InAlNSb (P3m1)
functional: CHGNet 0.3.0 (machine-learned potential)
volume: 21.8 Å³/atom